TaNbWMo (I4/mmm), -0.5% biaxial strain in the (001) plane by MACE-MPA-0 (machine-learned potential) => lowest ω_opt(Γ) (< 0 if imaginary) 121.9 cm-1
BiIn₄N₃ (P4̄3m, #215) by LDA => DOS within ~0.4 eV of E_F 0.446 states/eV per atom, mixing energy relative to InN and InBi in the F4̄3m structure 382.6 meV per atom
GaMnGe (P4/nmm, #129) by PBEsol => calculated band gap E_g 0.0 eV
ordered InTe₀.₅S₀.₅ (Pmn2₁, #31) by B3LYP => calculated minimum vertical band gap 2.261 eV
NiPd₄ (I4/mmm, #139), +1% axial strain in the [110] direction by MEAM (force field) => atomic volume 14 Å3/atom
Sc2InYN4 (P2/m) by N12 (remark: doubtful) => average electronic part of the relative permittivity 10.59, long-wavelength index of refraction (isotropic average) 3.254
W₂TaTiSi₂ (Fmm2, #42) by PBEsol => formation energy from the elements -0.5 eV atom⁻¹
Al₂C (P3̄m1, #164) by MS0 => atomic volume 15 Å3/atom
MoW₂S₆ (Cm, #8), (001) in-plane biaxial strain of -1.2% by rVV10 => atomic volume 18 Å3/atom
CuPtY₂ (Fm3̄m, #225) by LDA => DOS within ~0.2 eV of E_F 0.624 states/eV per atom, Fermi-surface average of v_F 5.359 10⁵ m/s
Hf₃CuN₄ (Pm3̄m, #221) by BEEF-vdW => lowest ω_opt(Γ) (< 0 if imaginary) 79.90 cm-1
LuSbO₄ (C2/m, #12) by PBEsol (remark: without LO-TO splitting) => top zone-centre optical mode 824 cm-1
BaMgO2 (P4/nmm), at 16 GPa by PBEsol => atomic volume 13 Å3/atom
Mn4ZnAl (Cmmm) by r2SCAN+rVV10 => DOS within ~0.2 eV of E_F 0.821 states/eV per atom
NaGeAs (P6₃mc, #186) by HSE06 => calculated minimum vertical band gap 1.177 eV
IrLi₂Sb (F4̄3m, #216) by HSE06 => B_0 110 GPa